Calculated properties

When MnPd9Sc2 (space group P4/mmm, tetragonal) is calculated with WC, the density of states within about 0.4 eV of the Fermi level is 0.745 states/eV per atom, the spin polarisation near the Fermi level is 3.37 % and the largest spin moment on one atom is 4.098 μB.
When O on the N site (O_{N}) (next to 6 Ta) in C3N3Nb4Ta2 (space group P-3m1, trigonal) (1 in every 12 substituted) is calculated with r2SCAN, the density of states within about 0.4 eV of the Fermi level is 0.307 states/eV per atom.